At the MS1 level, TiRuSi (Pnma, orthorhombic) shows a mean density of states in a window of roughly ±0.4 eV centred on E$_{F}$ of 0.406 states/eV per atom. At the HSEsol level, Ge$_{\mathrm{Al}}$ (site 4 of 7) in Ru$_{2}$Pt$_{5}$AgAl$_{7}$ (Cm, monoclinic) (site fraction 1/21) (remark: doubtful: the cells may differ in a second way, such as a distortion that only some of them made, so their differences needn't come from the stated change) shows a mean density of states in a window of roughly ±0.4 eV centred on E$_{F}$ of 0.410 states/eV per atom. At the HSEsol+SOC level, SrAuAl$_{6}$ (P4/mmm, tetragonal) shows a mean density of states in a window of roughly ±0.4 eV centred on E$_{F}$ of 0.190 states/eV per atom. According to HSE12, V$_{\mathrm{Mn}}$ (q = 0) in TiMnGaC (P-6m2, hexagonal) (32-atom host supercell) has a mean density of states in a window of roughly ±0.4 eV centred on E$_{F}$ of 0.302 states/eV per atom, a DOS spin polarization near E$_{F}$ of 12.89 %, a net spin magnetic moment per cell of 19.47 Bohr magnetons and a largest atomic spin magnetic moment of 3.316 Bohr magnetons. According to HSE, Sc$_{\mathrm{Zr}}$ in YZr$_{3}$N$_{4}$ (Pm-3m, cubic) (site fraction 1/12) has a mean density of states in a window of roughly ±0.4 eV centred on E$_{F}$ of 0.229 states/eV per atom. According to r²SCAN, V$_{\mathrm{Nb}}$ (q = 0) (site 3 of 6) in Nb$_{14}$WPt (Cmmm, orthorhombic) (32-atom host supercell) has a mean density of states in a window of roughly ±0.4 eV centred on E$_{F}$ of 1.001 states/eV per atom. According to WC, a neutral P vacancy in BiP (P2/m) (32-atom cell) has a mean density of states in a window of roughly ±0.4 eV centred on E$_{F}$ of 0.265 states/eV per atom. At the HSE level, Ru$_{\mathrm{Al}}$ (site 1 of 3) in h-TiAl$_{2}$ (x_Ru = 6.25%) shows a mean density of states in a window of roughly ±0.4 eV centred on E$_{F}$ of 0.393 states/eV per atom. At the AM05 level, Mn$_{\mathrm{V}}$ in VCo$_{7}$ (Fm-3m, cubic) (site fraction 1/4) (remark: doubtful) shows a mean density of states in a window of roughly ±0.4 eV centred on E$_{F}$ of 1.287 states/eV per atom, a DOS spin polarization near E$_{F}$ of -43.29 %, a net spin magnetic moment per cell of 38.84 Bohr magnetons and a largest atomic spin magnetic moment of 2.895 Bohr magnetons. According to r2SCAN+D3(BJ)-ATM, CuTiZrS4 (Imma) has a mean density of states in a window of roughly ±0.4 eV centred on E$_{F}$ of 0.454 states/eV per atom. At the GGA-PBEsol level, ZrMn$_{6}$AlIn$_{5}$ (P-6m2, hexagonal) shows a mean density of states in a window of roughly ±0.4 eV centred on E$_{F}$ of 1.020 states/eV per atom, a DOS spin polarization near E$_{F}$ of -8.18 % and a largest atomic spin magnetic moment of 2.377 Bohr magnetons. According to r2SCAN+rVV10, a neutral Rh vacancy (5-fold site) in Rh4NiSi2 (R-3m) (28-atom cell) has a mean density of states in a window of roughly ±0.4 eV centred on E$_{F}$ of 0.710 states/eV per atom.